Computed values

crystal  symmetry  case  method  remark  energy difference ΔE with respect to the unstrained lattice [meV per atom]
Co3O4  Fd-3m  -2.25% biaxial strain in the (111) plane, other dimensions held  DFT-PBEsol  not the ground state; doubtful  16.86